DFT results

Ti3Ni3PtBi4 (Cm) by GGA-PBEsol (remark: doubtful: the gap is so narrow that the bands may be inverted) → hole effective mass m$_{h}$* harmonically averaged over directions 0.727 mₑ
Cu3Si (P63/mmc), (0001) surface, 6.1 Å film by r²SCAN → mean nearest-neighbour (NN) spacing 2.536 Å, film thickness t from the outermost nuclear positions 4.211 Å, separation of the closest pair of atoms 2.531 Å
tetragonal Mg$_{2}$AgGaS$_{4}$ (I-42m, #121), (100) surface plane, film thickness 11.4 Å by HSE → VBM depth below vacuum 6.95 eV
monoclinic TaNi$_{2}$Te$_{3}$ (P2$_{1}$/m, #11) by HSE06+D3(BJ) → density of states N(E) averaged over approximately E$_{F}$ ± 0.4 eV 0.320 states/eV per atom
β-B$_{3}$Si, vanadium substituting for Si (site 1 of 2), 1 in every 8 substituted by PBEsol+DMFT → largest long-lived d-shell local moment in the paramagnetic state 1.186 Bohr magnetons, maximum instantaneous local moment of a d shell 1.934 Bohr magnetons
tetragonal Al$_{4}$P$_{2}$BiAs (I-4, #82) by r²SCAN → E$_{form}$ -0.48 eV atom⁻¹
monoclinic WMoSTe$_{3}$ (Cm, #8), As substituting for Te (As$_{Te}$) (site 1 of 3), 1 in every 12 substituted by GAM (remark: doubtful: it includes the strain energy of another functional's geometry) → energy of substitution 0.74 eV
trigonal CuSnSb (P3m1, #156) by LDA → density of states N(E) averaged over approximately E$_{F}$ ± 0.2 eV 0.404 states/eV per atom, mean Fermi velocity ⟨v$_{F}$⟩ 10.02 10⁵ m/s
CuPt-ordered InGaSb2 (R3m), (11-20) surface, 8.9 Å film by LDA → calculated E$_{g}$ 0.61 eV [experimental value: bulk Ga0.5In0.5Sb (alloy, F-43m): band gap = 0.43 eV]
orthorhombic NiFe$_{3}$Co$_{3}$ (Fmm2, #42) by PBEsol+DMFT → largest long-lived d-shell local moment in the paramagnetic state 2.072 Bohr magnetons, maximum instantaneous local moment of a d shell 2.486 Bohr magnetons
WMo$_{4}$S$_{4}$Se$_{6}$, As substituting for S (As$_{S}$) (site 4 of 4) in a sheet, 25% As doping by r²SCAN (remark: doubtful) → total spin moment m$_{s}$ of the cell 0.086 Bohr magnetons, largest local spin magnetic moment μ$_{spin}$ 0.022 Bohr magnetons
cubic PdBiAs (P2$_{1}$3, #198) by GGA-PBEsol → density of states N(E) averaged over approximately E$_{F}$ ± 0.4 eV 0.416 states/eV per atom
tetragonal Mg$_{4}$Sc$_{5}$Rh (P4/mmm, #123), (101) surface plane, film thickness 9.6 Å by AM05 → work function 2.67 eV
MgSn$_{4}$ZnO$_{6}$, neutral Sn vacancy (V$_{Sn}$) (site 1 of 4) in a sheet, supercell of 36 atoms by GGA-PBEsol (remark: doubtful) → VBM depth below vacuum 4.98 eV
monoclinic HfV$_{2}$O$_{6}$ (C2/m, #12), (110) surface plane, film thickness 9.7 Å by HSE → net spin moment 0.22 μB/atom
Ti3Cu4Ge2 (P31m) by r²SCAN+rVV10 → density of states N(E) averaged over approximately E$_{F}$ ± 0.4 eV 0.488 states/eV per atom
tetragonal Cs$_{2}$NiBr$_{5}$ (I4mm, #107), (100) surface plane, film thickness 15.0 Å by r²SCAN+rVV10 → electron affinity χ 5.72 eV
cubic Sr$_{2}$GaTaO$_{6}$ (strontium gallium tantalate) (Fm-3m, #225) by HSE → calculated widest gap in the density of states around E$_{F}$ 5.630 eV, calculated highest occupied to lowest unoccupied eigenvalue gap 5.630 eV
monoclinic Ge$_{4}$Si$_{11}$C (Pm, #6) by r²SCAN+D3(BJ) → density of states N(E) averaged over approximately E$_{F}$ ± 0.4 eV 0.055 states/eV per atom
Pd5Al2 (C2/c), (001) surface, 7.1 Å film by r²SCAN → surface energy per unit area 1.67 J/m^2
Sc4Pd2AuGa (R-3m), (10-10) surface, 5.4 Å film by MS1 → work function 3.37 eV
monoclinic PdTaF$_{6}$ (C2/m, #12), nanosheet, 2-layer-thick film by rVV10 (remark: doubtful: the average over energy may be far from the value at the Fermi level itself, and can even change the other way) → density of states N(E) averaged over approximately E$_{F}$ ± 0.2 eV 0.665 states/eV per atom
ZnCd5Be2S4Te4 (Cm) by GGA-PBEsol → average electron effective mass 0.13 mₑ
triclinic ScSbSe$_{2}$Te (P1, #1), neutral Sc vacancy (V$_{Sc}$) (next to 6 Se), supercell of 30 atoms by r²SCAN → calculated widest gap in the density of states around E$_{F}$ 0.654 eV, calculated highest occupied to lowest unoccupied eigenvalue gap 0.000 eV